{"formula": "Ag2 Br9 Ce1 Rb3", "sg": "C2/m", "xc": "r²SCAN+rVV10", "volume magnetization μ0M [T]": 0.022, "degree of spin polarisation at the Fermi energy [%]": 28}
{"formula": "CrVO3", "sg": "R-3", "xc": "r²SCAN+U", "minimum vanadium–oxygen bond distance d_min [Å]": 1.97, "minimum chromium–oxygen bond distance d_min [Å]": 1.98}
{"formula": "Ge1 Pd2 Si1 Y1", "sg": "I4mm", "xc": "r2SCAN", "Y 4d PDOS at EF (states/eV/Y atom)": 0.64, "Pd 4d PDOS at EF (states/eV/Pd atom)": 0.33, "Ge 4s PDOS at EF (states/eV/Ge atom)": 0.043, "Ge 4p PDOS at EF (states/eV/Ge atom)": 0.35, "Si 3p PDOS at EF (states/eV/Si atom)": 0.32}
{"formula": "Ga2 La1 Pt2 Zn1", "sg": "P3̄m1", "xc": "r2SCAN", "La 5d electron count per atom (filled states)": 2.0, "occupied La 5d band centre relative to EF [eV]": -2.72, "La 4f electron count per atom (filled states)": 0.2, "occupied La 4f band centre relative to EF [eV]": -1.97, "Pt 5d electron count per atom (filled states)": 9.0, "occupied Pt 5d band centre relative to EF [eV]": -3.67}
{"formula": "In4 Ir2 Sc5", "sg": "Pbam", "xc": "r2SCAN", "Drude plasma frequency [eV]": 3.12, "rms band velocity at the Fermi level [×10⁵ m/s]": 4.19, "interconnect figure of merit ρλ [×10⁻¹⁶ Ω m²]": 23.4, "lowest free-carrier plasma energy [eV]": 2.37, "maximum plasma frequency [eV]": 4.19, "ρλ along the most favorable axis [×10⁻¹⁶ Ω m²]": 15.3}
{"formula": "Ce1 Pd1 Sn1", "sg": "P6̄2m", "xc": "r2SCAN", "Ce 5d electron count per atom (filled states)": 2.1, "occupied Ce 5d band centre relative to EF [eV]": -2.54, "Ce 4f electron count per atom (filled states)": 1.2, "occupied Ce 4f band centre relative to EF [eV]": -0.39, "Pd 4d electron count per atom (filled states)": 9.2, "occupied Pd 4d band centre relative to EF [eV]": -3.65}
{"formula": "Ce1 S2 Tl1", "sg": "R3̄m", "xc": "r²SCAN+rVV10", "absolute value of the spin moment μS at the Ce site (SOC included) [μB]": 0.98, "total spin magnetization with SOC [μB per formula unit]": 0.99}
{"formula": "La4FeSb2Se10", "sg": "Pbcm", "xc": "HSE06", "calculated minimum vertical gap between the valence and conduction bands [eV]": 1.74, "calculated fundamental gap including spin–orbit effects [eV]": 1.74}
{"formula": "Ag2 Ga2 Ge1 O6", "sg": "C2/m", "xc": "r2SCAN", "electron effective mass m* [m₀]": 0.41}
{"formula": "Mg1 Ni4 Zr1", "sg": "F4̄3m", "xc": "r2SCAN", "mean Bader atomic volume of magnesium [Å^3]": 5.5, "mean Bader atomic volume of zirconium [Å^3]": 14.2, "mean Bader atomic volume of nickel [Å^3]": 14.8}
{"formula": "Ag1 As1 O5 Pd1", "sg": "C2/c", "xc": "r2SCAN", "interband ε2 at 0.5 eV": 21, "interband ε2 at 0.75 eV": 17, "interband ε2 at 1 eV": 8.3, "interband ε2 at 1.25 eV": 2.9, "interband ε2 at 1.5 eV": 8.2, "interband ε2 at 2 eV": 6.1}
{"formula": "Cl5 P4 S5 Ta1", "sg": "P1̄", "xc": "r²SCAN+rVV10", "electron effective mass m* [m₀]": 6.30}
{"formula": "Br2 Cl1 Cu1 K2", "sg": "Cmcm", "xc": "r2SCAN", "Eg (r2SCAN, no SOC) [eV]": 2.08}
{"formula": "C15H14Br2N2O3", "sg": "P-1", "xc": "r²SCAN+rVV10", "energy above the hull (EAH) [meV atom⁻¹]": 307, "cohesive energy per atom [eV atom⁻¹]": 4.87, "density [g/cm3]": 1.88}
{"formula": "Ag1 Pd1 Sc1 Y1", "sg": "P4mm", "xc": "r2SCAN", "Drude plasma frequency [eV]": 5.60, "rms band velocity at the Fermi level [×10⁵ m/s]": 5.64, "interconnect figure of merit ρλ [×10⁻¹⁶ Ω m²]": 9.27, "lowest free-carrier plasma energy [eV]": 5.32, "maximum plasma frequency [eV]": 5.73, "ρλ along the most favorable axis [×10⁻¹⁶ Ω m²]": 8.96}
{"formula": "chromic fluoride", "sg": "Pnma", "xc": "r²SCAN+U", "single-crystal elastic constant C44 [GPa]": 27.4, "single-crystal elastic constant C55 [GPa]": 105, "single-crystal elastic constant C66 [GPa]": 23.1}